Calculated properties

| formula | symmetry | theory | result |
|---|---|---|---|
| tetragonal La2PdIn | P4/mmm | DFT (r2SCAN) | modulus of rigidity 16.9 GPa; E-modulus 46.4 GPa; transverse contraction ratio 0.37; density ρ 7.47 g/cm3; bulk modulus −V(∂P/∂V) 58.6 GPa; elastic anisotropy (universal index) 0.23 |
| Bi3Se4Br | C2/m | DFT (r2SCAN) | bandgap (r2SCAN, SOC not included) 1.31 eV |
| tetragonal ScIr5Al4 | P4/mmm | DFT (r2SCAN) | ε2^inter(3 eV) 12; ε2^inter(5 eV) 10 |
| monoclinic C10H8F3NO3S | P2_1 | r²SCAN+rVV10 | conduction-band effective mass at 14° from [10−1] 3.4 m0; b-axis electron effective mass 5.8 m0; conduction-band effective mass at 21° from [101] 6.3 m0 |
| monoclinic NaTl4Cl5 | C2/m | r²SCAN+rVV10 | ΔE(VB1–VB2) 0.16 eV |
| orthorhombic YZrGa3 | Cmcm | DFT (r2SCAN) | ρλ product along the least favorable axis 64.1 ×10⁻¹⁶ Ω m² |
| tetragonal Cu4Au4Sn | I4/m | DFT (r2SCAN) | 3d-projected electron count per Cu site in the occupied bands 9.8; normalized first moment of the occupied Cu 3d projected density of states about EF -2.74 eV; 5d-projected electron count per Au site in the occupied bands 9.7; normalized first moment of the occupied Au 5d projected density of states about EF -4.89 eV; 5s-projected electron count per Sn site in the occupied bands 1.7; normalized first moment of the occupied Sn 5s projected density of states about EF -7.24 eV |
| monoclinic Ca2InF7 | P2_1/c | DFT (r2SCAN) | formation energy -3.67 eV atom⁻¹ |
| orthorhombic Rh2Ga | Pnma | DFT (r2SCAN) | modulus of rigidity 87.3 GPa; E-modulus 232 GPa; transverse contraction ratio 0.33; density ρ 11.1 g/cm3; bulk modulus −V(∂P/∂V) 226 GPa; elastic anisotropy (universal index) 0.13 |
| Ba2PtBi2 | C2/m | r²SCAN+rVV10 | 6p-projected electron count per Bi site in the occupied bands 4.2; normalized first moment of the occupied Bi 6p projected density of states about EF -2.08 eV |
| triclinic C20H30Li2N2O12 | P-1 | r²SCAN+rVV10 | effective mass of holes at 6° to the a-axis 4.9 m0 |
| monoclinic Ni4PtSe8 | C2/m | DFT (r2SCAN) | density of states at the Fermi level 0.56 per eV per atom |
| monoclinic BaTe2 | C2/c | r²SCAN+rVV10 | mean Bader charge on barium atoms 1.41 e; mean Bader charge on tellurium atoms -0.71 e |
| orthorhombic ZrFeIr | Imma | DFT (r2SCAN) | second-order elastic constant C11 294 GPa; second-order elastic constant C12 114 GPa; second-order elastic constant C13 169 GPa; second-order elastic constant C22 373 GPa; second-order elastic constant C23 115 GPa; second-order elastic constant C33 316 GPa |
| La5Pd2Au2 | Cmce | DFT (r2SCAN) | density of states at the Fermi level 1.00 per eV per atom |
| monoclinic C4H9N | P2_1/c | r²SCAN+rVV10 shifted to the HSE06 gap | threshold energy for direct absorption of 1 per micrometer 5.95 eV; theoretical absorption onset energy minus bandgap 0.33 eV; threshold energy for direct absorption of 10 per micrometer 7.75 eV; absorption coefficient at 589 nm from direct transitions 0.00 per μm; theoretical maximum power conversion efficiency of a 0.5 μm thick solar cell from direct absorption 0.0 % |